| compound | symmetry | case | functional | result |
|---|---|---|---|---|
| tetragonal Zr₈Pt₂CuNi | I4/mmm | - | HISS | electronic density of states near the Fermi level (within about 0.4 eV) 0.515 states/eV per atom; enthalpy of mixing ΔH_mix from the P4/mmm end members Zr₄PtCu and Zr₄PtNi 7.511 meV atom⁻¹ |
| orthorhombic Ca₂Rh₃Pt₂B₄ | Fmmm | in the Ca₂Rh₃Co₂B₄ lattice | r2SCAN+rVV10 | electronic density of states near the Fermi level (within about 0.4 eV) 0.234 states/eV per atom |